DFT results

Calculations on a Ga vacancy near the interface of amorphous SiO2 on amorphous InGaZnO4 (model 2) (at a depth of 2.4 Å in amorphous InGaZnO4 from interface 1) with HSE06 hybrid DFT (remark: one site in one model; a metastable level; the defect moves or rebonds away from this site; includes a wider rearrangement of the stack; the carrier is trapped on other atoms nearby; this method missed its lab check) yield a Fermi level above the amorphous InGaZnO4 VBM at which charge states -2 and -3 have equal formation energy of 1.61 eV.

With HISS, we obtain for O vacancy with added S near the amorphous HfO2/amorphous InGaZnO4 interface (at a depth of 5.7 Å in amorphous HfO2 from interface 1) (remark: one site in one model; one charge is only metastable; the passivant doesn't stay bonded at the defect; includes a wider rearrangement of the stack; its depth differs with its charge; the same calculation in HSE06 missed its lab check) a Fermi level above the amorphous InGaZnO4 VBM at which charge states +4 and +3 have equal formation energy of 5.20 eV.

With HSE06 hybrid DFT, we obtain for O vacancy with added N near the amorphous Al2O3/amorphous InGaZnO4 interface (at a depth of 1.5 Å in amorphous InGaZnO4 from interface 1) (remark: one site in one model; the glass itself may hold the carrier; the defect moves or rebonds away from this site; this method missed its lab check) a Fermi level above the amorphous InGaZnO4 VBM at which charge states +4 and +1 have equal formation energy of 1.93 eV.